clean α-Al2O3(0001), Hf atom (in Cl3Hf; bonded to 3 Cl, and to 3 O of the surface) of the adsorbed product of the step HfCl4 → HfCl3* + Cl*, adsorption density 0.73 nm⁻² by r2SCAN+rVV10 (remark: the product may have lower forms) -> minimum Hf–Cl bond length 2.32 Å, maximum Hf–Cl bond length 2.67 Å, minimum Hf–O bond distance to the substrate 2.01 Å, maximum bond length r_max(Hf–O_surf) 2.20 Å, height z (z = 0 at the top heavy atom of the adsorbate-free surface) 1.4 Å